First-principles data

Sc5Zr4TiCo5Ni5As10 in R3m, gap: HSE06, wavelength: 365, period: 100, width: 27, height: 150 by r2SCAN with the gap of HSE06, with independent particles -> film's refractive index n at 365 nm 4.04, film's extinction coefficient k at 365 nm 2.45
orthorhombic BaTa3O8 in Cmmm by r2SCAN meta-GGA -> density 8.47 g/cm³, energy above competing phases 80 meV/atom, cohesive energy 7.17 eV/atom, states at Fermi level 0.30 per eV per atom
cubic Ti2TcRu in Fm-3m by r2SCAN meta-GGA -> density 8.40 g/cm³, energy above competing phases -2 meV/atom, cohesive energy 6.18 eV/atom, states at Fermi level 0.66 per eV per atom
triclinic Cr2Ti3GeO11 in P-1 by r2SCAN+U -> bulk modulus 210 GPa
rhombohedral Ga5Sb2 in R-3m by r2SCAN, from the Fermi surface -> mean plasma frequency in r2SCAN 7.07 eV
tetragonal Lu3Mg2GaTi2O12 in I4_1/acd by MPB, on r2SCAN with the gap of HSE06 -> shortest wavelength at which a waveguide's dispersion is anomalous 577 nm
rhombohedral CuZnS2 in R3m, (0001)-oriented surface by r2SCAN meta-GGA -> surface energy 0.39 J/m2
orthorhombic IrPS in Pmn2_1 by HSE06 hybrid DFT -> calculated least direct gap 2.43 eV